ordered Zn0.75Cd0.25SnAs1.5Sb0.5 (P1, triclinic)
functional: PET-MAD-S 1.6+D3(BJ) (machine-learned potential)
volume per atom: 27.0 A^3/atom

ordered AlAs0.6Sb0.4 (Imm2, orthorhombic)
functional: HSE
volume per atom: 25.3 A^3/atom

Co4FeMnNi8Pd2 (Fmmm, orthorhombic)
functional: MACE-MPA-0 (machine-learned potential)
volume per atom: 11.7 A^3/atom

ordered In0.2Al0.8P0.8As0.2 (Imm2, orthorhombic)
functional: r²SCAN+D4
volume per atom: 21.7 A^3/atom